Calculated properties

According to DFT (r2SCAN), the complex formed by the H interstitial and S at the O position in low quartz (silicon(IV) oxide) (charge -1, atom: O with 2 Si at 1.58 to 1.64 Å, 2.2 Å from the defect) has a ground-state Bader charge of O of -1.63 e and a change in O Bader charge relative to the perfect crystal of -0.01 e.